Computed values

A (101)-oriented surface of strontium copper borate (I-42m) (O termination above Cu, from the bulk band edges) was studied in HSE06, where its ionization potential (IP) equals 6.3 eV.
A (110)-oriented surface of AgAs₃Ge₂ (Cc) (As termination above Ag and As and, on the other side, Ag termination above As and Ge) was studied in r²SCAN, where its mean specific surface energy equals 0.60 J/m² and its mean direction-averaged surface stress (tensile positive) equals 1.7 N/m.
Within r²SCAN, a (111)-oriented surface of Ba₂O₆TeZn (Fm-3m) (a half-occupied layer of Zn termination above BaO₃) is found to have a displacement of surface zinc atoms away from the middle of the slab of -0.72 Å.
A vacant sulfur site (VS) in NaRbS (P4/nmm) was studied in HSE06 (remark: further charges may be stable), where its trap level Et − Ev (+2/+1) equals 1.27 eV, its trap depth Ec − Et (+2/+1) equals 2.20 eV, its trap level Et − Ev (+1/0) equals 2.48 eV and its trap depth Ec − Et (+1/0) equals 0.99 eV.
Within r2SCAN+rVV10, the (10-10) surface of CdI2-type MgI2 (P-3m1) (ending in I over Mg) is found to have a γ_surf of 0.3 J/m².
Within r²SCAN, a small electron polaron in BO₃PSr₃ (P6₃/mmc) (remark: no self-trapped carrier was found) is found to have a trapping energy of 0.00 eV.
Within r2SCAN with HSE06 band edges, a carbon dopant on an oxygen site (CO) in cubic lanthanum sesquioxide (Ia-3) is found to have a no. of unpaired e⁻ (charge +4) of 0.00, a no. of unpaired e⁻ (charge +2) of 0.00, a no. of unpaired e⁻ (charge +1) of 1, a no. of unpaired e⁻ (charge 0) of 0.00, a no. of unpaired e⁻ (charge -1) of 1 and a no. of unpaired e⁻ (charge -2) of 0.00.
Within r²SCAN, the (001) surface of Sr3Mg4In4 (Immm) (ending in 2 Mg over In and, on the other side, ending in Sr over SrIn2) is found to have a mean specific surface energy of 0.73 J/m² and a mean direction-averaged surface stress (tensile positive) of 0.4 N/m.